| compound | symmetry | system | theory | remark | result |
|---|---|---|---|---|---|
| In₄AlSb₅ | R3m, No. 160 | - | vdW-DF | - | heat of formation -0.2 eV per atom |
| AgMn4O8 | R-3m | +2.4% uniaxial strain along [11-20] | DFT-PBEsol | - | a-axis length 5.671 Å; length of lattice vector c 16.89 Å; ρ 4.757 g/cc; mean nearest-neighbour distance 1.946 Å; shortest Ag nearest-neighbour distance 2.439 Å; d_max from Ag to its first coordination shell 2.464 Å |
| SrCa₆Sn | P4/mmm, No. 123 | - | DFT-PBEsol | - | heat of formation -0.2 eV per atom |
| Fe₂Co₃Ni₃ | P-4m2, No. 115 | - | DFT-PBEsol | - | average volume per atom 11 A^3/atom |
| polar orthorhombic hafnium oxide | Pca2₁, No. 29 | at a pressure of 5 GPa | DFT-r2SCAN | - | m_e* 1.78 mₑ |
| Y₂Mn₂N₃Cl₃ | P-6m2, No. 187 | - | DFT-PBE | - | heat of formation -0.9 eV per atom |
| Ge₂SeTe | P4/mmm, No. 123 | - | LAK | - | heat of formation 0.1 eV per atom |
| ZrSi2C3 | P63mc | - | SevenNet-0 (machine-learned potential) | - | lowest optical-branch frequency at the BZ center (negative for an imaginary mode) 43.94 cm⁻¹ |
| Ti₄AlC₂Sb | P-6m2, No. 187 | - | DFT-PBE | - | computed energy band gap 0.0 eV |
| Be₃Zn₃SSe₅ | P3m1, No. 156 | - | RPBE | - | computed minimum vertical band gap 2.138 eV |
| Ru2CoPtSi8 | R3m | - | SevenNet-l3i5 (machine-learned potential) | - | heat of formation -0.4 eV per atom |
| HfNb₂CN₂ | P3m1, No. 156 | - | DFT-r2SCAN | - | average volume per atom 11 A^3/atom |
| AlGaO₃ | R32, No. 155 | - | DFT-PBE | doubtful | harmonic mean of the directional hole effective masses 1.530 mₑ |
| Na2ZnPbO4 | C2221 | - | DFT-PBE | - | computed energy band gap 0.9 eV |
| Ti₄CrMoN₆ | C2/m, No. 12 | uniaxial [100] strain of +1.2% | CHGNet 0.3.0 (machine-learned potential) | - | average volume per atom 10 A^3/atom |
| CsLiClBr | R3m, No. 160 | at a pressure of 0.5 GPa | HSE06@PBE | - | computed energy band gap 5.4 eV |